First-principles data

[r²SCAN+rVV10] LaRhSn5 (P4/mmm) (remark: doubtful: the cell's symmetry or starting geometry may have kept it from a lower structure): DOS within ~0.4 eV of EF = 0.451 states/eV per atom
[HSE03] Ta5B2Si (No. 69), Ge_{Si} center, 1-in-4 replacement: DOS within ~0.4 eV of EF = 0.267 states/eV per atom
[MS0] Zr3MgN (No. 47), O_{N} center, 1-in-6 replacement: DOS within ~0.4 eV of EF = 0.584 states/eV per atom
[r2SCAN] Al8Mo3 (No. 12): DOS within ~0.4 eV of EF = 0.163 states/eV per atom
[HSE06] RbAgBr3 (I4/m), neutral Ag vacancy (site 2 of 2), 30-atom cell: DOS within ~0.4 eV of EF = 0.230 states/eV per atom
[r²SCAN+rVV10] ZnPd5Nb (No. 123), neutral Va_{Pd} center (11-fold site), supercell of 28 atoms: DOS within ~0.4 eV of EF = 0.243 states/eV per atom
[LDA+U] VTaRu2O8 (No. 44): DOS within ~0.4 eV of EF = 0.412 states/eV per atom
[PBEsol] PdGa4Al (I4/mcm), Cd substituting for Al, 25% Cd (remark: doubtful): DOS within ~0.4 eV of EF = 0.300 states/eV per atom